compound; symmetry; case; functional; remark; result; measured
Nb5MoC3As3; P3m1, #156; -; DFT-PBE; -; volume 14.2 Å3/atom; -
Sn3Sb4; Fd-3m, #227; at 3 GPa; DFT-PBE; -; DOS within ~0.4 eV of EF 0.630 states/eV per atom; -
TaZnB4; Pmmm, #47; -; MACE-MPA-0 (machine-learned potential); "doubtful: it relaxed to a cell whose proportions differ from the given one's by over 8%; without LO-TO splitting"; highest Γ-point phonon frequency 828 cm-1; -
MgGeSn2N4; C2, #5; -; r2SCAN+rVV10; -; theoretical Eg^dir 1.325 eV; -
In2GaSb3; I-4m2, #119; -; DFT-PBE; -; wavenumber of the lowest-lying optical phonon at the Brillouin zone centre (negative if imaginary) 39.13 cm-1; -
ordered SrZr0.5Ti0.5O3; P4/mmm, #123; -; DFT-PBEsol; -; theoretical band gap 1.83 eV; -
Zr2GaBiTe2; P-4m2, #115; -; MACE-MPA-0 (machine-learned potential); -; "C44 53.92 GPa; Hill-averaged Poisson ratio 0.252; longitudinal wave velocity of the polycrystalline aggregate 4.168 km/s; polycrystalline transverse sound velocity 2.400 km/s; Debye temperature from elastic constants 275.3 K"; -
GaTaS2Se2; Pm; -; PBE+D3(BJ); -; "volumetric mass density 5.968 g/cm3; average nearest-neighbor distance ⟨dNN⟩ 2.435 Å; a 5.828 Å; cell parameter along the b axis 3.504 Å; unit cell dimension c 6.458 Å; β (conventional cell) 93.97 degrees"; -
ordered Mg0.75Zn0.25O; Pmmm, #47; -1% uniaxial strain along [100]; DFT-PBEsol; -; "wavenumber of the lowest-lying optical phonon at the Brillouin zone centre (negative if imaginary) 152.6 cm-1; one-third of the trace of the high-frequency dielectric tensor 3.616"; -
B2NP; P-4m2, #115; -; WC; -; conduction-band effective mass 0.25 m₀; -
RuCo3NiSi10; Cm, #8; at 12 GPa; DFT (r2SCAN); -; "maximum distance from Si to its first-shell neighbors 2.884 Å; dilatation ΔV/V -5.371 %"; -
Sn4SSe2Te; Pmmm; -; DFT-PBEsol; -; volume 26.7 Å3/atom; -
CaO2; I4/mmm, #139; -; PBE+D4; -; volume 12.3 Å3/atom; -
SrAu2As2; P4/nmm, #129; -; DFT-PBEsol; -; DOS within ~0.2 eV of EF 0.394 states/eV per atom; -
KBiO2; R-3m, #166; -; PW91; -; directionally averaged hole effective mass (harmonic mean) 2.132 m₀; -
SiO2; P6_222, #180; -; DFT-PBE; -; "a 5.107 Å; unit cell dimension c 5.588 Å; volumetric mass density 2.371 g/cm3; average nearest-neighbor distance ⟨dNN⟩ 1.623 Å"; a = 5.01, c = 5.47 Å (β-quartz, high-temperature phase), density 2.53 g/cm³ (β-quartz, high-temperature form)
ordered AlP0.5As0.5; P3m1, #156; -; PET-OMAD-S (machine-learned potential); -; bulk modulus 74 GPa; -
Pt2Cu3Al5; P4/mmm, #123; -0.75% biaxial strain in the (001) plane; DFT (LDA); doubtful; DOS within ~0.2 eV of EF 0.283 states/eV per atom; -
Mg3FeSi2O8; Pmc21; +2.25% uniaxial strain along [010], other dimensions held; DFT-PBEsol; -; net magnetization 0.29 μB/atom; -
Ga2Al2N3As; Pm, #6; -; DFT-PBE; -; theoretical band gap 0.00 eV; -
LiLaSn2O6; Fm-3m, #225; -; MACE-MPA-0+D3(BJ) (machine-learned potential); -; "VRH shear modulus G 84.83 GPa; Hill-averaged Young's modulus 216.6 GPa; C11 310.4 GPa; C12 87.00 GPa; C44 70.47 GPa; Hill-averaged Poisson ratio 0.277"; -
ordered K0.5Li0.5NbO3; R3, #146; -; HSE06@PBE; -; theoretical band gap 5.98 eV; -
ordered SnS0.75Se0.5Te0.75; Pm, #6; -3.6% uniaxial strain along [010]; PBE+D3(BJ); -; "maximum distance from Te to its first-shell neighbors 2.945 Å; average transverse strain 1.278 %"; -
ordered Cd0.75Hg0.25S; Pm, #6; -; PBE+D3(BJ); -; volume 25.4 Å3/atom; -